Crystal; Space group; Case; Theory; Remark; Lattice thermal conductivity at 300 K (1e17 defects/cm³) [W/(m K)]; Lattice thermal conductivity at 300 K (1e18 defects/cm³) [W/(m K)]; Lattice thermal conductivity at 300 K (1e19 defects/cm³) [W/(m K)]; Lattice thermal conductivity at 300 K (1e20 defects/cm³) [W/(m K)]; Lattice thermal conductivity at 300 K (1e21 defects/cm³) [W/(m K)]
β-Ga2O3; #12; Ba at the Ga position, Ga_tet site, q = -1, direction-averaged, no scattering from free electrons or holes; r2SCAN + T-matrix and Boltzmann transport; "this method missed its lab check on dopants that give free carriers; the defect's scattering is probably a little low"; 18.7; 18.4; 16.6; 10.9; 4.64